With r2SCAN-L, we obtain for LuWO4 (Cmmm) a cell volume per atom of 12.7 Å³ per atom.

Calculations on Au$_{3}$Cd$_{4}$ (Immm) with PBEsol yield an electronic density of states near the Fermi level (within about 0.2 eV) of 0.261 states/eV per atom.

With PBEsol, we obtain for Sr2Zn3Al (P-6m2) (+2% biaxial strain in the (11-20) plane) a cell volume per atom of 25.3 Å³ per atom.

With PBEsol, we obtain for YScO4 (Cm) (+1% biaxial strain in the (001) plane) a strain energy of 1.649 meV/atom and a mean in-plane stress σ$_{∥}$ (positive = tensile) of 2.486 GPa.

With PBEsol, we obtain for W$_{2}$AlInO$_{8}$ (Cm) a cell volume per atom of 10.9 Å³ per atom.

With PBEsol, we obtain for Li6UO6 (R-3m) (+1% uniaxial strain along [1-100]) a softest optical mode frequency at q = 0 (negative if unstable) of 20.77 cm⁻¹, a one-third of the trace of the high-frequency dielectric tensor of 3.209 and a polarization-averaged long-wavelength refractive index of 1.791.

With BEEF-vdW, we obtain for LiNi$_{2}$IO$_{6}$ (R3) a magnetization M of 0.00 μ_B/atom.

Calculations on HgSnS$_{2}$ (Amm2) with rVV10 yield a cell volume per atom of 24.2 Å³ per atom.

Calculations on LaCrRh$_{6}$ (P4/mmm) with HSE06 yield a calculated band gap of 0.00 eV.

Calculations on LaMn$_{2}$Sn$_{2}$N (Cmmm) with PBEsol yield a heat of formation of -0.38 eV per atom.

With HSE06, we obtain for Hf3Pt (Pm-3n) a bulk modulus B$_{0}$ of 150 GPa.

Calculations on Sr$_{2}$ZrPbO$_{6}$ (R3) with GW (G0W0 from r2SCAN) yield a calculated lowest direct bandgap of 3.897 eV.